First-principles data

compound, space group, system, measured, method, remark, result
hexagonal Pd2Ge, P-62m, -, "density = 10.69 g/cm³ (Fe2P type, X-ray density), a = 6.673, c = 3.386 Å (Fe2P type)", r²SCAN, -, density 10.52 g/cm³; mean distance to the nearest neighbour 2.533 Å; lattice constant a 6.708 Å; lattice constant c 3.470 Å; mean distance from Pd to its 10 nearest neighbours 2.758 Å
CaPt5Sb, P-1, "In substituting for Sb, 1 in 6", -, HSE06, -, substitution energy 0.35 eV
BaZrO3, I4/mcm, "H substituting for O (6-fold site), 1 in 24", -, HSE06, doubtful: it includes the strain energy of another functional's geometry, substitution energy 5.89 eV
SnGeTe2, "Pmc21, No. 26", "isolated sheet, 1 layer", -, PET-OMat-S (machine-learned potential), doubtful: it includes the strain energy of another functional's geometry, formation energy -0.12 eV/atom